rMS-RPBEl gives the neutral Sn_In defect in InNiSn (F-43m, no. 216) (24-site supercell) an electronic DOS in a window of about ±0.4 eV centered on the Fermi energy of 0.374 states/eV per atom.

r2SCAN+SOC predicts that Zr6CuBi2 (P31m) has an electronic DOS in a window of about ±0.4 eV centered on the Fermi energy of 0.752 states/eV per atom.

DFT (r2SCAN) gives the neutral Al_Ti defect in Ti2Al5 (P-1, no. 2) (28-site supercell) an electronic DOS in a window of about ±0.4 eV centered on the Fermi energy of 0.532 states/eV per atom.

HSEsol gives N substituting for Se in Sc2CuSe (P21/m) (1 in 8) an electronic DOS in a window of about ±0.4 eV centered on the Fermi energy of 0.467 states/eV per atom.